DFT results

formula  symmetry  system  functional  remark  result
clinopyroxene CaFeSi₂O₆  -  spins ferromagnetic  r²SCAN  -  mean distance to the nearest neighbour 1.735 Å
rhombohedral In₄Al₃Sb₂As₅  R3m, no. 160  -1.6% biaxial strain in the (10-10) plane  PET-OMat-S (machine-learned potential)  -  energy relative to the unstrained cell 4.660 meV/atom; mean in-plane stress, positive in tension -1.621 GPa
Cu2CdSiTe4  Ama2  -  TM  -  onset of strong absorption (10 per μm) 1.301 eV; reflectance at 589 nm 34.39 %; refractive index at 589 nm 3.596; extinction coefficient at 589 nm 0.895; refractive index at 193 nm 1.431; extinction coefficient at 193 nm 2.245
hexagonal BaNiS₃  P6₃/mmc, no. 194  -  PBEsol+DMFT  -  largest lasting moment of a d shell in the paramagnet 0.031 μB; largest instantaneous moment of a d shell 1.103 μB
tetragonal La₂Pd₄As₃Sb  P4̄m2, no. 115  -  GGA-PBEsol  without LO-TO splitting  highest zone-center phonon 238 cm⁻¹
tetragonal In₂CrO₆  I4̄2m, no. 121  -  GGA-PBEsol  without LO-TO splitting  highest zone-center phonon 974 cm⁻¹
monoclinic In₅Te₆  C2/m, no. 12  -3% biaxial strain in the (010) plane  r²SCAN  -  density of states within about 0.4 eV of the Fermi level 0.284 states/eV per atom; energy relative to the unstrained cell 12.80 meV/atom; mean in-plane stress, positive in tension -2.281 GPa
cubic Cs₂NpBr₆  Fm3̄m, no. 225  -  HSE  not the ground state  calculated band gap 3.26 eV